Computed values

intermetallic Sr2Au4AgSn3 (P-4m2), neutral vacant strontium site (Va_Sr), 30-atom supercell; r2SCAN; density of states within about 0.4 eV of the Fermi energy: 0.384 states/eV per atom
ordered Sr0.5Ca0.5PdP (Pmm2); r2SCAN; elastic-constant Debye temperature T_D: 310.9 K
TaMoAs2 (tantalum molybdenum arsenide) (P-3m1), titanium dopant on a molybdenum site (Ti_Mo), 1/9 substitution; r2SCAN; unit cell dimension a: 3.366 Å; unit-cell parameter c: 6.832 Å; average distance from the impurity site to the 6 nearest atoms: 2.556 Å; lattice volume change on a per-atom basis: 0.232 %
Sr3InAlSi2 (strontium indium aluminum silicide) (Imm2), (010) slab, d_slab = 11.9 Å; SOGGA; work function φ: 3.29 eV
intermetallic IrCo (P-6m2); HSE06; density of states within about 0.2 eV of the Fermi energy: 0.491 states/eV per atom; spin polarization near E_F: -44.65 %; maximum spin magnetic moment on a single atom: 2.282 μB
Sc3FeC3 (Cmcm), neutral Fe vacancy, 28-atom cell, from the pure elements; BEEF-vdW (remark: doubtful: it includes the strain energy of another functional's geometry); formation energy E_f: 4.32 eV
FeSn (iron monostannide), (10-11) surface slab, thickness ~8 Å, In replacing the outermost Sn atoms; HSE06 (remark: doubtful); work function φ: 4.35 eV
intermetallic WIr3(111) surface (Pm-3m), d_slab = 6.7 Å; HSE06; density of states within about 0.2 eV of the Fermi energy: 0.434 states/eV per atom
ordered InP0.4Sb0.6(010) surface (Immm), d_slab = 8.7 Å; r2SCAN+SOC (remark: doubtful: it includes the strain energy of another functional's geometry); E_surf: 0.39 J m⁻²
Zr2WSi2 (zirconium tungsten silicide) (P4/mbm), neutral vacant tungsten site (Va_W), 30-atom supercell; HISS; density of states within about 0.4 eV of the Fermi energy: 0.281 states/eV per atom
Pd20Te7 (R-3); r2SCAN; unit cell dimension a: 11.96 Å; unit-cell parameter c: 11.25 Å [experiment: a = 11.797, c = 11.172 Å (rhombohedral, Pd20Sb7 type)]
Mo3B2 (molybdenum boride) (P4/mbm); AM05; density of states within about 0.4 eV of the Fermi energy: 0.539 states/eV per atom
Sr4IrO6 (strontium iridium oxide) (R-3c), lead dopant on an iridium site (Pb_Ir), 1/4 substitution; r2SCAN0; total spin moment per cell: 3 μB
Sn2GeSi (C2/m); rMS-RPBEl; density of states within about 0.4 eV of the Fermi energy: 0.160 states/eV per atom
intermetallic PdNi4Cu3 (P2/c), platinum dopant on a palladium site (Pt_Pd), 1/4 substitution; r2SCAN; density of states within about 0.4 eV of the Fermi energy: 0.859 states/eV per atom; total spin moment per cell: 11.1 μB; maximum spin magnetic moment on a single atom: 0.724 μB
ordered Sn0.75Si0.25STe (P1); LAK; conduction-band effective mass: 0.58 m₀
intermetallic Nb5Tl (Cmmm); HSE06; V/N: 18.4 Å³ per atom
intermetallic Sr4YPt4 (C2/m); PET-OMAD-S (machine-learned potential) (remark: doubtful: it relaxed to a cell whose proportions differ from the given one's by over 8%); bulk modulus: 52 GPa
Al4Zr2C5 (aluminum zirconium carbide) (C2/m); SG4; density of states within about 0.4 eV of the Fermi energy: 0.175 states/eV per atom
hexagonal InGaO3, scandium dopant on a gallium site (Sc_Ga), 1/6 substitution; HSEsol; calculated largest gap near E_F: 3.608 eV; calculated HOMO-LUMO gap: 3.608 eV [experiment: undoped InGaO3 (β-Ga2O3 type, C2/m): band gap 3.3 eV (approximate)]
ordered W0.25Mo0.75S0.25Se1.75 (Pm), neutral vacant selenium site (Va_Se) (site 7 of 7), 24-atom supercell; r2SCAN+rVV10; mean radial shift ⟨Δr⟩ of the defect's first neighbours (negative if inward): -0.058 Å; largest host-atom relaxation distance: 0.069 Å
intermetallic Au3AgZn4(11-20) surface (R-3m), d_slab = 4.4 Å; r2SCAN; mean nearest-neighbour distance: 2.682 Å; film thickness measured between the outermost atomic centers: 2.499 Å; minimum nearest-neighbour distance: 2.647 Å
Sr2AsCl(11-20) surface (R-3m), d_slab = 11.1 Å; HSE06; calculated direct band gap: 1.359 eV
Mg2TaPd9 (P4/mmm), neutral Pd vacancy (site 2 of 4), 24-atom cell, from the pure elements; r2SCAN; formation energy E_f: 1.29 eV